Computed values

SrLa₃ZnNiO₈ (No. 8) (double counting: following, kelvin: 600) was studied in PBEsol+DMFT at 600 K, where its magnetic-ion contribution to the states at the poorer edge of that gap equals 44 %.
Within HSE06, AlAcSnBr₈ (No. 82) is found to have a computed min. direct gap of 3.98 eV.
CsRbK₂Pt₂ (No. 164) was studied in r2SCAN+rVV10, where its E_f equals -0.01 eV/atom.
Li2SiO3 (Cmc21) (start: r²SCAN) was studied in GW (G₀W₀@r2SCAN), where its computed band gap equals 8.99 eV.
Ca₅I₂O₁₂ (No. 1) was studied in PBE, where its mean atomic volume equals 14.0 Å³ per atom.
Within r2SCAN, LiRuGe (No. 129) is found to have a D_calc of 6.05 g/cc, a formation energy ΔEcp relative to the most competing phases of 69 meV/atom, a cohesive energy of 4.17 eV/atom and a DOS at EF of 0.48 per eV per atom.
Within r2SCAN+rVV10, IrSeI (F-43m) is found to have a volumetric elastic modulus of 46 GPa, a modulus of rigidity (G) of 23 GPa and an E of 60 GPa.
Within rev-vdW-DF2, AgCuCl₄ (No. 14) is found to have an E_f of -0.53 eV/atom.
Within r2SCAN, BaCoF₅ (No. 4) is found to have a mean atomic volume of 13.2 Å³ per atom.
Within PBE, ZrGeTe₄ (No. 36) is found to have a net magnetic moment μ of 0.00 Bohr magnetons per atom.
Within r2SCAN+rVV10, Rb₂KTlTe₄ (No. 187) is found to have a mean atomic volume of 42.9 Å³ per atom.
Within PBE, LuSF (P4/nmm) is found to have a modulus of rigidity (G) of 56 GPa and an E of 143 GPa.